Computed values

With r²SCAN, we obtain for YCuTe<sub>2</sub> (P-3m1) a hole effective mass m<sub>h</sub>* harmonically averaged over directions of 0.262 mₑ, a Hill-averaged shear modulus G<sub>H</sub> of 19.21 GPa, an isotropic Young's modulus in the Voigt–Reuss–Hill (VRH) scheme of 51.79 GPa, a c<sub>11</sub> of 92.19 GPa and a c<sub>12</sub> of 34.08 GPa.